Calculated properties

When the (100) face of orthorhombic MgZnO2 (No. 65) (11.8 Å film) is calculated with DFT-r2SCAN, the surface energy is 3.19 J/m^2.
When HfC (phase not stated) is measured, the mean surface energy is 2.13 J/m² (1723 K, multiphase equilibrium). We ran DFT-PBE on the (0001) face of hexagonal hafnium carbide (No. 194) (11.6 Å film) and found that its surface energy is 1.62 J/m^2.
When monoclinic Ga3As2Sb (No. 5) is calculated with DFT-PBEsol, the lattice parameter a is 12.98 Å, the length of lattice vector b is 5.799 Å, the unit-cell parameter c is 8.235 Å, the D_calc is 5.429 g cm⁻³, the mean nearest-neighbor separation is 2.483 Å and the conventional unit cell angle β is 108.4 °.
We ran DFT-PBEsol on the (110) face of tetragonal RuCoAl2 (No. 123) (10.3 Å film) and found that its work function φ is 4.90 eV.
We ran revPBE on CsCl-type VMn and found that its theoretical Eg is 0.00 eV.
When a neutral oxygen vacancy (site 4 of 8) in monoclinic HfZrSi2O8 (No. 6) (24-atom cell) is calculated with DFT-HSE06 (remark: doubtful), the theoretical largest spacing between adjacent energy levels near the Fermi level is 2.748 eV.
As measured, the (001) surface of Ni (Fm-3m) has a work function of 5.22 eV ((001) face). We ran DFT-PBEsol on the (001) face of nickel (15.6 Å film) and found that its work function φ is 5.04 eV.
When trigonal PtSTe (No. 156) is calculated with PBE+D3(BJ), the mean density of states in a window of roughly ±0.4 eV centred on EF is 0.274 states/eV per atom.
We ran r²SCAN+rVV10 on monoclinic HfSn4S10 (No. 12) (remark: doubtful) and found that its average electron effective mass is 0.65 m0.
We ran PBE+D3(BJ) on an ultrathin sheet of rhombohedral NbSSe (No. 160) (3 layers) (remark: doubtful) and found that its work function φ is 5.64 eV.
We ran WC on the (100) face of orthorhombic GeSiO4 (No. 65) (15.3 Å film) and found that its electron affinity χ is 5.63 eV.
When LaPt2GeSi (Pmm2) is calculated with DFT-PBEsol, the lowest ω_opt(Γ) (< 0 if imaginary) is 41.84 cm⁻¹.
We ran LDA (VWN) on hexagonal LiPd (No. 187) and found that its mean density of states in a window of roughly ±0.2 eV centred on EF is 0.322 states/eV per atom and its average electron speed at the Fermi level is 7.508 10⁵ m/s.
We ran LDA (VWN) on cubic Co3Fe (No. 221) and found that its mean density of states in a window of roughly ±0.2 eV centred on EF is 1.298 states/eV per atom, its average electron speed at the Fermi level is 2.639 10⁵ m/s, its spin polarization near the Fermi level is -38.85 % and its max. atomic spin moment ms is 2.424 μ_B.
When hexagonal Ga2TeSe (No. 187) is calculated with PBE+D4, the atomic volume is 27.3 Å³ per atom.
We ran SevenNet-l3i5 (machine-learned potential) on tetragonal Sr2CuO4 (No. 139) and found that its E_form is -1.79 eV/atom.
When the (101) surface of AuTl2 (I4/mcm) (6.7 Å film) is calculated with DFT-PBEsol, the work function φ is 3.83 eV.
When neutral hydrogen in an interstitial position in hexagonal tin carbide (No. 186) (32-atom cell) is calculated with DFT-PBEsol (remark: doubtful: the moment doesn't fit the electron count, so bands are partly filled on this k-mesh), the theoretical largest spacing between adjacent energy levels near the Fermi level is 0.686 eV and the theoretical highest occupied to lowest unoccupied eigenvalue gap is 0.000 eV.
When the (001) face of rutile vanadium dioxide (7.1 Å film) is calculated with DFT-PBE, the surface energy is 1.23 J/m^2.
When a neutral tellurium vacancy in a sheet of SnPtTeSSe2 (36-atom cell) is calculated with DFT-PBEsol (remark: doubtful), the ionization potential (IP) is 5.21 eV.
We ran DFT-PBE on the (010) face of orthorhombic WMoGeSi3 (No. 38) (4.6 Å film) (remark: doubtful) and found that its mean density of states in a window of roughly ±0.2 eV centred on EF is 0.705 states/eV per atom.
We ran DFT-PBEsol on cubic LuReNiAl (No. 216) and found that its incompressibility is 153 GPa.
We ran DFT-r2SCAN on monoclinic Li7ZnSi4 (No. 8) (middle pair) and found that its mean density of states in a window of roughly ±0.4 eV centred on EF is 0.199 states/eV per atom.
When NbMoN2 (Pmm2) is calculated with PBE+rVV10L, the E_form is -0.87 eV/atom.
We ran r²SCAN+D3(BJ) on a neutral selenium vacancy in trigonal NiTeSe (No. 156) (27-atom cell, from the pure elements) and found that its defect formation enthalpy ΔHf is 1.28 eV.
When the (010) face of monoclinic Sc3In2GaN6 (No. 12) (14.4 Å film) is calculated with DFT-HSE06, the ionization potential (IP) is 4.50 eV.
When Pb substituting for Ga (site 1 of 2) in GaAlN2 (P3m1) (1 in 8) is calculated with DFT-r2SCAN (remark: doubtful: the moment doesn't fit the electron count, so bands are partly filled on this k-mesh), the theoretical largest spacing between adjacent energy levels near the Fermi level is 1.353 eV and the theoretical highest occupied to lowest unoccupied eigenvalue gap is 0.000 eV.
When orthorhombic In2B2AlSb5 (No. 20) is calculated with DFT-r2SCAN, the E_form is 0.19 eV/atom.
When an ultrathin sheet of rhombohedral Ge2C3 (No. 160) (2 layers) is calculated with DFT-r2SCAN, the theoretical Eg is 0.00 eV.
When CoCuAl4 (I422) is calculated with PET-OMat-S (machine-learned potential), the atomic volume is 14.3 Å³ per atom.
Measurements on bulk MgSiN2 (Pna21) find a band gap of 5.6 eV (X-ray emission and absorption). We ran HSE06@PBE on the (11-20) face of trigonal magnesium silicon nitride (No. 156) (4.7 Å film) and found that its theoretical Eg is 2.77 eV.
We ran rev-vdW-DF2 on an ultrathin sheet of monoclinic W2SSe2Te (No. 8) (2 layers) (remark: doubtful) and found that its ionization potential (IP) is 4.31 eV.